- NbP [P6_3/mmc, #194], optimized from the NiAs prototype: PBE (remark: doubtful) mean Fermi speed 2.939 10⁵ m/s
- NiAg3 [P4/mmm], -1% uniaxial strain along [110]: WC mean Fermi speed 5.408 10⁵ m/s
- Ta2MoLi [Fm-3m, #225]: WC (remark: doubtful) mean Fermi speed 3.641 10⁵ m/s
- Ga-I: r2SCAN (remark: doubtful) mean Fermi speed 8.269 10⁵ m/s